compound	space group	system	theory	remark	result
gaseous SiH3(vinyl)	-	name: vinylsilane	CCSD(T)//ωB97X-D3(BJ)	not checked against measurements	vertical ionization energy 10.52 eV; adiabatic ionization potential 9.93 eV
tetragonal TiPbO3	P4mm	Sb-on-Ti substitution, with the pure elements as reservoirs	HSE06	a hybrid suits this metal reservoir poorly; not checked against measurements	defect formation energy at mid-gap 6.11 eV; favoured charge state with the Fermi energy at the middle of the band gap 1 e; formation energy at the VBM for charge state +1 4.54 eV; formation energy at the VBM for charge state -1 9.26 eV
a-InGaZnO4 model prepared by cooling at 270 K/ps	-	O atom (bonded to 2 In and 2 Ga; 2.66 Å from the defect) at an O vacancy holding one H (charge +1; as H on metal; the missing O was bonded to 2 In and 2 Ga; nearest metals Ga at 1.8 Å, In at 2.1 Å, Ga at 2.3 Å, In at 2.5 Å and In at 3.6 Å)	r²SCAN	not checked against measurements; a learned potential made the glass; without the cell's charged background, about 0.2 eV higher per unit of positive charge; with the core hole its sign may differ	initial-state O 1s binding energy relative to the average for oxygen in the defect-free film 0.65 eV; O 1s BE shift (initial state only, same atom, defective minus pristine) 0.36 eV
F-atom loss on electron ionization of gaseous PbF2 (products: PbF⁺ + F + 2 e⁻)	-	-	CCSD(T)//ωB97X-D3(BJ)	not checked against measurements	reaction threshold energy from thermochemistry at 0 K 11.97 eV
silylation channel of the gas-phase TaI5 + SiH2Cl2 reaction leading to Ta(SiHCl2)I4 + HI	-	-	transition-state theory with Eckart tunneling on ωB97M-V//ωB97X-D3(BJ)	not checked against measurements	log10 k_HPL at 100 °C (k in cm³/molecule/s) -30.9; log10 k_HPL at 200 °C (k in cm³/molecule/s) -27.6; log10 k_HPL at 300 °C (k in cm³/molecule/s) -25.5; log10 k_HPL at 400 °C (k in cm³/molecule/s) -24.0
4H-SiC	P63mc	Ir on C's site, 4H polytype, quasi-cubic (k) C site, charge +1, no free-carrier scattering, averaged over directions	r2SCAN + T-matrix and Boltzmann transport	this method missed its lab check on dopants that give free carriers; the defect's scattering is probably a little low; rough, as it's largely extrapolated to long waves	lattice part of the thermal conductivity at 300 K with 1 × 10²¹ defects per cm³ 33.2 W/m·K
substitutional Mo at a site 2.2 Å below the Rh(111) surface	-	-	r2SCAN+rVV10 on rescaled rev-vdW-DF2 geometries	the same calculation in rev-vdW-DF2 missed its lab check on pure metals; the slab may have a lower magnetic state	reaction energy ΔE for host + Mo(s) → Mo-substituted host + Rh(s) -1.51 eV; segregation energy ΔE_seg referenced to a like site 4.3 Å beneath the surface (negative values favour this site) -0.48 eV
(021) twin boundary of NiSi with the MnP structure	-	-	r2SCAN + Landauer transport	this method missed its lab check on pure metals' clean boundaries	resistance-area product 2.51 fΩ m²; average reflection probability R 58.8 %; areal Landauer conductance 0.2342 ×10¹⁵ S/m²
gaseous GeMe3(OiPr)	-	name: isopropoxytrimethylgermane	ωB97X-D3(BJ)	-	∠(C–Ge–O)_max 109 degrees
2-atom Cu cluster on TiN(111), with a full layer of O in the places of the next N, and H on one O in three	-	unreacted with the surface	RPBE	the same calculation in r2SCAN+rVV10 missed its lab check; an idealized termination	energy of the heaped or upright form less the flat-lying form -0.43 eV
face-centered cubic Li	-	r2SCAN structure	HSE06	-	product of bulk resistivity and electron mean free path, ρ₀λ, for constant mean free path 9.64 ×10⁻¹⁶ Ω m²
gaseous SnHCl2	-	name: dichlorohydridotin	ωB97M-V//ωB97X-D3(BJ)	-	Sn 5p character of the orbital vacated on vertical ionization 38 %; Cl 3p character of the orbital vacated on vertical ionization 26 %; Sn 5s character of the orbital vacated on vertical ionization 21 %; H 1s character of the orbital vacated on vertical ionization 10 %; hole-orbital weight outside the occupied free-atom shells (vertical ionization) 4 %; r.m.s. radius of the orbital that loses an electron on vertical ionisation 1.9 Å
Cl transfer from adsorbed SiCl2I to the Si/Ti-terminated C54-TiSi2(131) surface (unit cell with a < b < c) to give SiClI* and Cl*	-	-	r2SCAN+rVV10//rev-vdW-DF2	the same calculation in rev-vdW-DF2 missed its lab check; the saddle is mainly another motion than the bond's breaking; further bonds break past the saddle	forward barrier Ea,fwd, referenced to the adsorbed reactant 0.46 eV
ordered Ge0.25Si0.75	P-4m2	Mo-on-Ge substitution, an ordered alloy, in the growth that favours it most, with chemical potentials relative to the elements of -1.41 eV for Mo and 0 eV for Ge	r2SCAN with HSE06 band edges	not checked against measurements	formation energy at the VBM for charge state 0 4.17 eV; formation energy at the VBM for charge state -1 5.07 eV; defect formation energy at mid-gap 4.17 eV
Ge-substituted Pca2₁ ZrO2, 6.25% of cation sites	-	(001) film at +2% biaxial strain, one quasi-random Zr30Ge2O64 cell	r2SCAN+rVV10	-	mean Bader charge on Ge atoms 2.51 e; mean Bader charge on Zr atoms 2.69 e; mean Bader charge on O atoms -1.34 e
amorphous In-Zn oxide (In:Zn = 1:1)	-	O atom (bonded to 1 In and 2 Zn; 2.26 Å from the defect) at an O vacancy holding two H (charge +2; as one H on metal and a hydroxyl; the missing O was bonded to 4 In; nearest metals In at 1.9 Å, In at 2.2 Å, In at 2.3 Å, In at 2.3 Å and Zn at 3.5 Å)	r²SCAN	such values missed their lab check; a learned potential made the glass	nuclear quadrupole coupling constant C_Q of ¹⁷O 3.86 MHz; EFG asymmetry parameter η 0.18
α-quartz SiO2(0001) with a geminal silanol density of 9.7 nm⁻²	-	I atom (bonded to Hf; one of 4 alike) of intact adsorbed HfI4, coverage 0.70 per nm²	PBEsol ΔSCF on r2SCAN+rVV10 geometries	not checked against measurements	I 3d5/2 core-level shift with respect to Hf-bound I in gaseous HfI4 -1.14 eV
HexSH adsorbed on bare Ru(0001)	-	coverage 0.99 per nm², intact	r2SCAN+rVV10	at best metastable, as a reacted form is lower in r2SCAN+rVV10	Q_Bader(adsorbate), net -0.05 e; ΔWF on adsorption -1.25 eV
amorphous In-Ga-Zn oxide (In:Ga:Zn = 2:1:1)	-	H atom (neighbours Ga at 1.64 Å (which has 4 O), In at 2.34 Å (2 O); nearest O at 2.60 and 2.64 Å) at an O vacancy holding one H (charge -1; as H on metal; the missing O was bonded to 1 In, 1 Ga and 1 Zn; nearest metals In at 2.2 Å, In at 2.6 Å, Ga at 3.3 Å, Zn at 3.6 Å and Ga at 3.8 Å)	LAK on r2SCAN geometries	such values missed their lab check, which had only other elements; a learned potential made the glass; it may ionize in a larger cell; metals trap two of the electrons, and in HSE06 such forms are almost never as stable as charge +1; includes a lasting rearrangement of the glass	²H C_Q 0.062 MHz; EFG asymmetry parameter η 0.13
single Cu adatom at a close-packed Cu(100) step with Ta occupying half of the edge sites in alternation	-	-	transition-state theory on RPBE with PBEsol's prefactor	the same calculation in r2SCAN+rVV10 missed its lab check on barriers; the added element's arrangement is assumed	rate constant k(25 °C) per path for hops along the step's lower edge 2.1e+10 s⁻¹; rate constant k(100 °C) per path for hops along the step's lower edge 5.8e+10 s⁻¹
gaseous RhI3	-	name: rhodium triiodide	ωB97M-V//ωB97X-D3(BJ)	a ground state's spin is unsure	ground-state spin multiplicity (2S + 1) 1
(0001)-oriented wurtzite-phase ZnO, surface-hydroxylated to 5.6 bridging OH groups/nm²	-	C atom (in C2H5O3Zn; bonded to 3 H and C) of the adsorbed product of the step O-ZnEt* + O3 → O-Zn(OOOEt)* (earlier: ZnEt2 binds at O-H and loses Et as C2H6), coverage 0.92 per nm²	r2SCAN on r2SCAN+rVV10 geometries	the slab has an unscreened polarization field; the product may have lower forms	Bader charge on C in the ground state 0.02 e; QTAIM charge of C in the presence of the core hole, including the hole's charge -1.12 e; adsorbate's uptake of Bader electrons in response to core ionisation (overstates the charge transfer) 0.11
the gas-phase dissociative ionization e⁻ + NiI → Ni + I⁺ + 2 e⁻	-	-	CCSD(T)//ωB97X-D3(BJ)	not checked against measurements; includes a large, rough spin-orbit shift	reaction threshold energy from thermochemistry at 0 K 13.13 eV
Ta	Im-3m	1/2[1-11](110) slip, under 2% compressive biaxial strain in the plane	LDA on r2SCAN geometries	not checked against measurements	unstable stacking energy, atoms relaxed only perpendicular to the fault plane 746 mJ/m²
amorphous In-Ga-Zn oxide (In:Ga:Zn = 10:1:1)	-	In atom (with a share of the trapped electrons; neighbours O at 2.10, 2.15 and 2.15 Å; nearest metal In at 2.74 Å; 2.76 Å from the defect) at interstitial H (charge -1; as a hydroxyl; nearest metals In at 2.6 Å, Zn at 2.6 Å, In at 2.7 Å, In at 2.8 Å and Zn at 2.9 Å)	r²SCAN	such values missed their lab check, which had only other elements; a learned potential made the glass; it may ionize in a larger cell; metals trap two of the electrons, and in HSE06 such forms are almost never as stable as charge +1	¹¹⁵In NQCC (C_Q) 273 MHz; EFG asymmetry parameter η 0.64
gaseous CF3OCHF2	-	name: difluoromethyl trifluoromethyl ether	binary-encounter-Bethe (BEB) theory on Hartree-Fock orbitals with an ωB97M-V threshold	not checked against measurements	total electron ionization cross section at 15 eV 0.0522 Å²; total electron ionization cross section at 20 eV 0.499 Å²; total electron ionization cross section at 30 eV 2.86 Å²; total electron ionization cross section at 50 eV 6.11 Å²; total electron ionization cross section at 70 eV 7.68 Å²; total electron ionization cross section at 100 eV 8.56 Å²
NP-SnPdLa	-	r2SCAN structure, axes b < a < c	r2SCAN + spin-orbit coupling	-	G/A (ballistic) across (001) 0.289 ×10¹⁵ S/m²; G/A (ballistic) across (100) 0.310 ×10¹⁵ S/m²; G/A (ballistic) across (010) 0.440 ×10¹⁵ S/m²; G/A (ballistic) across (110) 0.403 ×10¹⁵ S/m²; G/A (ballistic) across (101) 0.315 ×10¹⁵ S/m²; G/A (ballistic) across (011) 0.415 ×10¹⁵ S/m²
reaction of the HF2⁻ anion with SiH2(OH)–SnH3 (model compound for SiGeSn) that cleaves the Si–Sn linkage in water	-	3 further explicit waters, etchant at 1 mol/L, direct path with no adduct	r2SCAN-D4/SMD//B3LYP-D4	this method missed its lab check; the change with temperature is unreliable	log₁₀(k_TST/s⁻¹) per bond (80 °C, [etchant] = 1 M) 4.5
TiSi2-type TiGe2	-	(101) top surface, current in that plane and perpendicular to [10-1], single crystal with fully diffuse surfaces, with a the shortest axis and c the longest	r2SCAN + a Boltzmann size-effect model	not checked against measurements; its bulk resistivity comes from a calculation that missed its lab check	resistivity of a 5 nm wide square wire at 295 K 38.0 uOhm cm; resistivity of a 10 nm wide square wire at 295 K 26.5 uOhm cm; resistivity of a 20 nm wide square wire at 295 K 20.5 uOhm cm
Si(111) surface with each outermost Si atom capped by one H atom	-	C atom (in C2H5O2; bonded to 3 H and C) of reacted acetic acid (turned into C2H5O2 (with H from the slab, on Si)), coverage 0.87 per nm²	HSE06 ΔSCF on r2SCAN+rVV10 geometries	other products may be lower	binding energy Eb of the carbon 1s level with respect to the vacuum level of the surface without adsorbates (calibrated to one measured line) 290.04 eV
the reaction Al(CH3)ClI* → Al(CH3)Cl* + I* on Al-terminated θ-CuAl2(001)	-	-	RPBE//rev-vdW-DF2	-	forward barrier Ea,fwd, referenced to the adsorbed reactant 0.19 eV; saddle-point energy with respect to the gaseous reactant -0.86 eV
gas-phase dissociation AlCl(NEtMe)⁺ (rearranged) → AlCl + NEtMe⁺ (rearranged)	-	-	ωB97M-V//ωB97X-D3(BJ)	not checked against measurements	0 K dissociation energy 0.39 eV